Computed values

compound; case; theory; remark; O-Mo ICOHP (avg.), added O attached to 3 Mo [eV]; ICOBI bond index of the O–Mo bonds, averaged over added O with Mo coordination number 3
monolayer MoS2 with 8.6 S atoms per nm² each replaced by 2 O; 1.40 nm² slab cell; r²SCAN+rVV10; "a rebuilt layer, which a real surface needn't reach; from a provisional projection"; -3.91; 0.56